First-principles data

* C13H13NO3S (space group P-1): r2SCAN+rVV10 electrons per atom (filled shells, N 2p) 4.0, band centre from the valence band top (filled shells, N 2p) -5.36 eV, electrons per atom (filled shells, S 3p) 1.5, band centre from the valence band top (filled shells, S 3p) -7.37 eV